DFT results

Calculations on the (101) facet of α-ThSi2-type SrSi2 (Sr termination above Si) with DFT (r2SCAN) yield a surface energy of 0.8 J/m². With r2SCAN+rVV10, we obtain for the (10-10) facet of CdS [P63mc, hexagonal] (half a plane of CdS termination above CdS) a surface energy of 0.8 J/m². Calculations on the (011) facet of InVO4 [Cmcm, orthorhombic] (2 O termination above 2 O and V) with DFT (r2SCAN) yield a surface energy of 0.8 J/m². With DFT (r2SCAN), we obtain for the (121) facet of Y3Cu4Si4 [Immm, orthorhombic] (Cu termination above Si) a surface energy of 1.4 J/m². Calculations on the (100) facet of BaAu2Al [Pnma, orthorhombic] (Au termination above Au and Ba) with DFT (r2SCAN) yield a surface energy of 0.9 J/m². With DFT (r2SCAN), we obtain for the (011) surface of BaMg5Ag2 [Immm] (ending in half a plane of Ba over Mg) a surface energy of 0.8 J/m². With DFT (r2SCAN), we obtain for the (10-1) facet of Zr5TaN6 [C2/m, monoclinic] (Zr5TaN6 termination above Zr5TaN6) a surface energy of 1.5 J/m². Calculations on the (101) facet of ZnMo2O7 [P21, monoclinic] (O termination above O and Mo) with DFT (r2SCAN) yield a surface energy of 0.3 J/m². Calculations on the (110) facet of omeiite (OsAs2) [Pnnm, orthorhombic] (As termination above As and 2 Os) with DFT (r2SCAN) yield a surface energy of 1.7 J/m². Calculations on the (012) facet of C7H6NNaO3S2 [P212121, orthorhombic] (O (out of NaHOS) termination above H, H, H, NaHS (out of NaHOS) and HO) with r2SCAN+rVV10 yield a surface energy of 0.2 J/m². Calculations on the (11-1) facet of ZrTaO4 [P21/c, monoclinic] (O termination above ZrTaO2) with DFT (r2SCAN) yield a surface energy of 0.9 J/m². Calculations on the (100) facet of In2AlP3 [I-4m2, tetragonal] (In2AlP3 termination above In2AlP3) with DFT (r2SCAN) yield a surface energy of 0.8 J/m². Calculations on the (-111) facet of SrZnCr(PO4)2 [P-1, triclinic] (Zn (out of ZnO) termination above O (out of ZnO) and O) with r2SCAN+U yield a surface energy of 0.5 J/m². Calculations on the (110) facet of BaAgAsS3 [C2/m, monoclinic] (BaAgS termination above S) with r2SCAN+rVV10 yield a surface energy of 0.3 J/m². Calculations on the (111) surface of TbB6 [Pm-3m] (ending in 3 B over Tb) with DFT (r2SCAN) yield a surface energy of 1.4 J/m². With DFT (r2SCAN), we obtain for the (110) facet of Li2Cu2TeO6 [C2/m, monoclinic] (O termination above Cu) a surface energy of 0.7 J/m². Calculations on the (100) facet of Ca6Ag16N [Im-3m, cubic] (half a plane of Ca2Ag4 termination above 4 Ag) with DFT (r2SCAN) yield a surface energy of 0.9 J/m². Calculations on the (100) facet of Cu2SnO3 [Imm2, orthorhombic] (Cu2SnO3 termination above Cu2SnO3) with DFT (r2SCAN) yield a surface energy of 0.5 J/m². Calculations on the (101) facet of Sr2Pt2Cd [Immm, orthorhombic] (half a plane of Cd termination above Sr) with DFT (r2SCAN) yield a surface energy of 0.8 J/m². Calculations on the (110) facet of alpha-PrB3O6 (O termination above O and B) with DFT (r2SCAN) yield a surface energy of 1.0 J/m². With r2SCAN+U, we obtain for the (010) facet of Ce2NCl3 [Ibam, orthorhombic] (Cl termination above Ce) a surface energy of 0.3 J/m². With DFT (r2SCAN), we obtain for the (110) facet of Al2MoO6 [P42/mnm, tetragonal] (O (out of 3 O) termination above 2 O (out of 3 O) and Al4Mo2O6) a surface energy of 0.8 J/m². With r2SCAN+rVV10, we obtain for the (001) facet of Ba2PdS3 [Immm, orthorhombic] (S termination above Ba) a surface energy of 0.4 J/m². With DFT (r2SCAN), we obtain for the (103) facet of SrAu2Ge2 [I4/mmm, tetragonal] (Au termination above Ge) a surface energy of 0.6 J/m².